At the MS2 level, cubic Al4Sb3N (P-43m, No. 215) (remark: doubtful: it includes the strain energy of another functional's geometry) shows a formation energy of -0.2 eV/atom.
According to DFT (LDA), monoclinic Ga4TeSe2S (Cm, No. 8) has a formation energy of -0.5 eV/atom.
According to PBE+D3(BJ), FeCoO4 (P2/m) has a formation energy of -1.0 eV/atom.
According to DFT-PBE, NiPtPdAu (Cm) has a formation energy of 0.1 eV/atom.
According to DFT-r2SCAN, rhombohedral Ca3La3Pb2 (R-3m, No. 166) has a formation energy of -0.5 eV/atom.
At the DFT-r2SCAN level, monoclinic AlIn3P2AsSb (Pm, No. 6) shows a formation energy of -0.3 eV/atom.
According to PET-OMat-S (machine-learned potential), In4Al4AsN7 (P3m1) has a formation energy of -0.5 eV/atom.
At the LAK level, orthorhombic TaNb2Sb (Ama2, No. 40) shows a formation energy of -0.3 eV/atom.
At the MACE-MPA-0 (machine-learned potential) level, rhombohedral TiCrCN (R3m, No. 160) (remark: not the ground state) shows a formation energy of -0.8 eV/atom.
According to SevenNet-0 (machine-learned potential), monoclinic TlInBi2F8 (Cm, No. 8) has a formation energy of -2.2 eV/atom.
At the DFT-PBE level, monoclinic InGa2AlP3As (Cm, No. 8) shows a formation energy of -0.4 eV/atom.
At the MACE-MPA-0 (machine-learned potential) level, orthorhombic NiAg2Al5 (Pmm2, No. 25) shows a formation energy of -0.1 eV/atom.